Simulation summary

## ScZr₂Fe [Pnma]
hybrid DFT (HSE06) results
density of electronic states g(E) within roughly 0.4 eV on either side of the Fermi level: 0.780 states/eV per atom

## Ba₄Mg₄Ag₄Al₃Ga [R3m]
DFT (r2SCAN) results
crystal density: 4.364 g/cc
average nearest-neighbor distance: 2.903 Å
lattice constant a: 9.510 Å
c: 17.91 Å
average bond length from Ga to its 6 closest atoms: 2.868 Å
average bond length from Al to its 6 closest atoms: 2.838 Å

## AlBNP [P3m1], silicon-on-boron substitution, 1 out of 9
DFT (PBEsol) results
theoretical largest Eg near the Fermi energy: 1.063 eV
theoretical energy gap between occupied and unoccupied states: 0.000 eV

## CsZn₂BO₃Cl₂ [R32], fluorine-on-oxygen substitution, 1 out of 12
hybrid DFT (HSE06) results
theoretical largest Eg near the Fermi energy: 5.279 eV
theoretical energy gap between occupied and unoccupied states: 0.000 eV

## Ti₄FeNi, slab cut parallel to the (110) plane, slab thickness of about 8 Å
WC results
E_vac − EF: 3.6 eV

## Ba₂V₂O₇ [C2/m], (110) surface plane, thickness t = 6.2 Å
DFT (r2SCAN) results
EA: 2.0 eV

## Ta₃S₄ [P6₃/m]
rMS-RPBEl results
density of electronic states g(E) within roughly 0.4 eV on either side of the Fermi level: 0.384 states/eV per atom

## Sr₄Te₃ [R3̄m], (101̄1) surface plane, thickness t = 11.9 Å
DFT (r2SCAN) results
E_vac − EF: 3.0 eV

## AuAg₅ [P4/mmm], (110) surface plane, thickness t = 8.1 Å
r2SCAN+D3(BJ)+SOC results
remark: doubtful: it includes the strain energy of another functional's geometry
specific surface energy: 1.4 J/m^2

## SrCuBi [Cmcm]
PET-OMat-S (machine-learned potential) results
isotropic shear modulus μ (Hill approximation): 26.92 GPa
Young's modulus (Voigt–Reuss–Hill average): 66.09 GPa
νH: 0.227
speed of sound (longitudinal, polycrystalline): 3.289 km/s
vt (polycrystal): 1.953 km/s
Debye temperature ΘD from the average sound velocity: 211.4 K

## Mg₄NbRh₅ [P4/mmm], (110) surface plane, thickness t = 8.8 Å
DFT (LDA) results
remark: doubtful: it includes the strain energy of another functional's geometry
specific surface energy: 2.0 J/m^2

## M'-LuTaO₄ [P2/c]
OFR2 results
theoretical bandgap: 4.0 eV

## Ga₂Al [P4/mmm], (001) surface plane, thickness t = 18.4 Å
DFT (r2SCAN) results
average nearest-neighbor distance: 2.666 Å
z_max − z_min of the slab's atomic positions: 16.10 Å
shortest interatomic distance: 2.516 Å

## Ga6TeSe5 [P3m1], Fe substituting for Ga (site 1 of 6), 1 in 18
DFT (LDA) results
remark: doubtful: the moment doesn't fit the electron count, so bands are partly filled on this k-mesh
total spin moment ms of the cell: 3.78 μ_B
largest local spin magnetic moment μ_spin: 2.973 μ_B

## Ti₂Co₂NiSi₄ [P3̄m1], (112̄0) surface plane, thickness t = 5.7 Å
DFT (PBEsol) results
specific surface energy: 2.0 J/m^2

## Cs2K3NaI6 [Cm]
DFT (PBEsol) results
effective mass of electrons: 0.32 m_e